| Crystal | Space group | System | Theory | Remark | Result | measured |
|---|---|---|---|---|---|---|
| Y4Ge7 (yttrium germanide) | P2_1, No. 4 | V(Ge) (q = 0) (site 1 of 4), 44-atom cell, Y-rich | PET-MAD-S 1.6 (machine-learned potential) | doubtful | E_form -1.34 eV | - |
| BaHf4S8 (barium hafnium sulfide) | R-3m, No. 166 | Hf(i) (q = 0), 26-atom cell | r2SCAN+SOC | - | electronic density of states near the Fermi level (within about 0.4 eV) 0.339 states/eV per atom | - |
| Ba4GeBr4 | C2/m, No. 12 | (010) slab, 9.5 Å film | HISS+SOC | - | electron affinity χ 1.78 eV | - |
| Ti2V2Ir | I4/mmm | (110) surface, 8.6 Å film | DFT (LDA) | doubtful: it includes the strain energy of another functional's geometry | γ_surf 2.76 J/m^2 | - |
| GaP (gallium phosphide) | - | Ga-site vanadium, 1 in 27 | PET-OMat-S (machine-learned potential) | - | substitution energy 1.23 eV | - |
| wolframite-type gallium tantalate | - | - | DFT-PBEsol | - | polycrystalline shear modulus in the Voigt-Reuss-Hill approximation 89.14 GPa; Young's modulus (Voigt–Reuss–Hill average) 234.6 GPa; ν_VRH 0.316 | - |
| 3R-tungsten diselenide | R3m, No. 160 | - | GFN1-xTB (tight binding) | doubtful: it relaxed to a cell whose proportions differ from the given one's by over 8% | polycrystalline shear modulus in the Voigt-Reuss-Hill approximation 39.67 GPa; Young's modulus (Voigt–Reuss–Hill average) 95.66 GPa; elastic tensor component C11 183.2 GPa; elastic tensor component C12 25.23 GPa; elastic tensor component C13 13.93 GPa; elastic tensor component C33 68.46 GPa | WSe2 (P63/mmc): Young's modulus 258.6 GPa (monolayer) |
| BaCu2Si (barium copper silicide) | Pmmn, No. 59 | - | DFT (r2SCAN) | - | cell volume per atom 21.1 Å3/atom | - |
| Ru3CuAl2 | P-3m1 | (10-10) surface, 3.6 Å film | HSE12s | - | work function φ 4.40 eV | - |
| InGaZnO4 (IGZO) | Cmcm, No. 63 | Mg(In), 1 in 4 | r2SCAN+D3(BJ)-ATM | - | computed largest gap near EF 1.800 eV; computed energy gap between occupied and unoccupied states 0.000 eV | undoped InGaZnO4 (R-3m): band gap 3.5 eV (single crystal) |
| Sc2BiO (scandium bismuth oxide) | P4/nmm, No. 129 | V(O) (q = 0), 32-atom cell, from the pure elements | DFT-PBEsol | - | E_form 5.77 eV | - |
| Pd-Cu compound Pd3Cu2 | P4/mmm, No. 123 | - | hybrid DFT (HSE06) | - | computed band gap 0.00 eV | - |
| Hf2FeNi6 | C2/m | - | DFT (r2SCAN) | - | cell volume per atom 12.7 Å3/atom | - |
| monoclinic gallium(III) sulfide | Cc, No. 9 | Hg(Ga) (site 1 of 2), 1 in 16 | DFT (r2SCAN) | - | net spin magnetic moment per cell 1 μB; maximum local spin moment 0.352 μB | - |
| Y6ZnSe5 | C2/m | neutral Y vacancy (site 1 of 2), 36-atom cell, from the pure elements | DFT (r2SCAN) | - | E_form 2.04 eV | - |
| Ba3Ru2NiO9 (barium ruthenium nickel oxide) | P-3m1, No. 164 | - | DFT (r2SCAN) | not the ground state | maximum local spin moment 1.730 μB | - |
| Li4Be2SnGe (lithium beryllium tin germanide) | P-4m2, No. 115 | - | DFT (LDA) | - | cell volume per atom 12.8 Å3/atom | - |
| AuHS | Aem2, No. 39 | sheet, 1 layer | vdW-DF3-opt2 | - | VBM depth below vacuum 4.74 eV | - |
| Hg5S2Te3 | I-4m2 | - | hybrid DFT (HSE06) | - | computed band gap 0.00 eV | - |
| HfZrRuCo | F-43m | (110) surface, 9.0 Å film | DFT (LDA) | doubtful: it includes the strain energy of another functional's geometry | γ_surf 2.28 J/m^2 | - |
| TaRh2 | Pnma | (001) surface, 12.3 Å film | DFT-PBEsol | - | work function φ 4.18 eV | - |
| ZrTiI4 (zirconium titanium iodide) | Cm, No. 8 | - | MACE-MPA-0+D3(BJ) (machine-learned potential) | - | bulk modulus B 22 GPa | - |
| orthorhombic Ba2SiO4 | Pnma | Lu substituting for Ba (7-fold site), 1 in 8 | hybrid DFT (HSE06) | doubtful: it includes the strain energy of another functional's geometry | substitution energy 2.10 eV | - |
| TaNb3SeS11 | Pm, No. 6 | - | MVS | - | electronic density of states near the Fermi level (within about 0.4 eV) 0.206 states/eV per atom | - |
| In2GaP3 (indium gallium phosphide) | Pmn2_1, No. 31 | Ga(P) (q = 0) (next to 4 In), 24-atom cell | hybrid DFT (HSE06) | doubtful: the moment doesn't fit the electron count, so bands are partly filled on this k-mesh | computed energy gap between occupied and unoccupied states 0.000 eV; net spin magnetic moment per cell 1 μB; maximum local spin moment 0.147 μB | - |
| ZrTiMo2Si4 (zirconium titanium molybdenum silicide) | Pmm2, No. 25 | Ta(Zr), 1 in 4 | optB88-vdW | - | electronic density of states near the Fermi level (within about 0.4 eV) 0.677 states/eV per atom | - |
| Pd-Cu-Zn compound Pd6CuZn2 | Fmmm, No. 69 | (100) slab, 4.0 Å film | DFT (r2SCAN) | - | work function φ 5.01 eV | - |
| La6ZnIn | I4/mmm | - | DFT-PBEsol | - | lowest ω_opt(Γ) (< 0 if imaginary) 48.07 1/cm | - |
| EuVO4 (europium orthovanadate) | I4_1/a, No. 88 | (001) slab, 5.7 Å film | DFT-PBEsol | - | mean NN distance 1.803 Å; distance between the top and bottom atomic planes of the slab 4.603 Å; smallest interatomic separation 1.676 Å | - |
| In6N3PAs2 | P3m1, No. 156 | Zn(In) (site 1 of 6), 1 in 18 | DFT (LDA) | - | electronic density of states near the Fermi level (within about 0.4 eV) 0.158 states/eV per atom | - |
| Ir-Cu-Al compound Ir4CuAl5 | P4/mmm, No. 123 | - | DFT-PBEsol | - | cell volume per atom 13.3 Å3/atom | - |
| Ti2NbVO8 (titanium niobium vanadium oxide) | Imm2, No. 44 | - | DFT (r2SCAN) | - | total magnetic moment per atom 0.17 μB/atom | - |